Formula, System, Method, Remark, ΔE_rxn (species adsorbed separately) [eV]
the reaction Ir(MeCp)(chd)* + O* → Ir(MeCp)* + cyclo[CH(O)CHCH2CH2CHCH]* on Ir(211), "chd: 1,3-cyclohexadiene", optB88-vdW//rev-vdW-DF2, this method puts whole depositions too far uphill, 0.00